Simulation summary

## orthorhombic BaSrMg2In6 [C222, #21]
PET-OMat-S (machine-learned potential) results
E_f: -0.35 eV atom⁻¹

## Bi3InS6 [P21/m]
GGA-PBEsol results
E_f: -0.43 eV atom⁻¹

## triclinic Ti4TaMo3C6 [P1, #1]
PET-MAD-S 1.6 (machine-learned potential) results
E_f: -0.65 eV atom⁻¹

## orthorhombic Mg3RuPd2In2Ge [Amm2, #38]
SOGGA results
E_f: -0.39 eV atom⁻¹

## tetragonal TiGeO4 [I41/a, #88]
DFT-LDA results
remark: doubtful: it includes the strain energy of another functional's geometry
E_f: -2.61 eV atom⁻¹

## rhombohedral MgNi4P2 [R-3m, #166]
HSE results
remark: doubtful: it includes the strain energy of another functional's geometry
E_f: -0.48 eV atom⁻¹

## monoclinic PbCd2Se3 [C2/c, #15]
MACE-MPA-0 (machine-learned potential) results
E_f: -0.51 eV atom⁻¹

## SnGe6Si [I-4]
r²SCAN results
E_f: 0.03 eV atom⁻¹